We ran PBEsol on Fe4CoPd (space group Pm) and found that its mean distance from the Pd site to its 8 nearest neighbours is 2.582 Å.

When Au2PdInSn4 (space group P2/m) is calculated with r2SCAN, the mean distance from the Pd site to its 8 nearest neighbours is 2.763 Å.